In3Dy4TlSe8 [R-3m]
functional: r²SCAN+rVV10
ΔE_f: -1.53 eV/atom

HfOsN4 [Cmcm]
functional: r²SCAN+rVV10
ΔE_f: -0.28 eV/atom

Os3MnTi2 [P-3m1]
functional: DFT-r2SCAN
ΔE_f: -0.51 eV/atom

Ir4TiHfSc2 [Pm]
functional: DFT-r2SCAN
ΔE_f: -1.03 eV/atom

Be4TeO7 [F-43m]
functional: DFT-r2SCAN
ΔE_f: -2.36 eV/atom

PdCo35Y12B24 [Cmmm]
functional: DFT-r2SCAN
ΔE_f: -0.40 eV/atom

Rb5NaAl3O3(BO3)3 [P1]
functional: DFT-r2SCAN
ΔE_f: -2.56 eV/atom

InTaO4 (indium orthotantalate) [Cmmm]
functional: DFT (LDA)
ΔE_f: -2.62 eV/atom

Y3CsGe5 [Cmcm]
functional: DFT-PBEsol
ΔE_f: -0.63 eV/atom

Cs4TiO4 (cesium orthotitanate) [P2_1/c]
functional: DFT-r2SCAN
ΔE_f: -2.22 eV/atom

TiSi31 [I-43m]
functional: DFT-r2SCAN
ΔE_f: 0.07 eV/atom

InNaSe2 [R-3m]
functional: DFT-r2SCAN
ΔE_f: -1.01 eV/atom

Ni2Al5Se2 [R-3m]
functional: DFT-r2SCAN
ΔE_f: -0.57 eV/atom

ScLu3O6 [R-3]
functional: DFT-HSE06
ΔE_f: -3.69 eV/atom

InAl2N3 [Cmc21]
functional: DFT-r2SCAN
ΔE_f: -1.11 eV/atom

AgNbO3 [P21/c]
functional: DFT-r2SCAN
ΔE_f: -2.07 eV/atom

GeTe3 [P-3m1]
functional: r²SCAN+rVV10
ΔE_f: 0.07 eV/atom

Al12Pd7 [Cm]
functional: DFT-r2SCAN
ΔE_f: -0.70 eV/atom

CuCa16Ba7Br48 [Cm]
functional: r²SCAN0
ΔE_f: -2.37 eV/atom

SnTeO4F2 [P21], no spin
functional: r²SCAN+rVV10
ΔE_f: -1.66 eV/atom

Ni2NaGe2 [I4/mmm]
functional: DFT-r2SCAN
ΔE_f: -0.23 eV/atom

Na3LuY2P6S18 [P-1]
functional: r²SCAN+rVV10
ΔE_f: -1.08 eV/atom

Th5NiO8 [P-3m1]
functional: DFT-r2SCAN
ΔE_f: -3.54 eV/atom

TaTi2O2N [P-6m2]
functional: DFT-r2SCAN
ΔE_f: -2.30 eV/atom

GaAc2N2 [Cmcm]
functional: DFT-r2SCAN
ΔE_f: -1.13 eV/atom

Lu5CdSc5SiO18 [Pc]
functional: r²SCAN0
ΔE_f: -3.60 eV/atom

Hf4Sc8KC9Cl6 [C2/m]
functional: DFT-r2SCAN
ΔE_f: -1.41 eV/atom

ilmenite-type zinc tin trioxide [R-3]
functional: DFT-r2SCAN
ΔE_f: -1.72 eV/atom

K6SeS2 [Immm]
functional: DFT-r2SCAN
ΔE_f: -1.27 eV/atom

UNa4O5 [I4/m]
functional: DFT-r2SCAN
ΔE_f: -2.53 eV/atom
observed: formation enthalpy = -2456.6 kJ/mol (298.15 K, weighted average, selected value, solution calorimetry)

Al2ZnGeSb4 [I-42m]
functional: r²SCAN+rVV10
ΔE_f: -0.12 eV/atom

Hg2MnHf3 [P4/nmm]
functional: DFT-r2SCAN
ΔE_f: -0.10 eV/atom